First-principles data

r2SCAN run on Sc6MoO12 [R-3, #148], neutral oxygen vacancy (V_{O}), at the O-rich extreme finished: formation energy = 4.20 eV
r²SCAN+rVV10 run on Ag2In2SeS3 [C2], neutral Ag vacancy, Ag-rich finished: formation energy = 0.91 eV
r2SCAN run on sodalite-type Sr4Al6WO16 [I-43m, #217], neutral oxygen vacancy (V_{O}), at the O-rich extreme finished: formation energy = 4.71 eV
r2SCAN run on ScPd3Zn2 [Cmmm, #65], neutral palladium vacancy (V_{Pd}), at the Pd-rich extreme finished: formation energy = 1.89 eV